{"compound": "Ca₂In (1 0 1)", "space_group": "Pnma", "system": "top layer Ca, then In and Ca", "method": "DFT-r2SCAN", "directionally averaged tensile surface stress [N/m]": 0.1}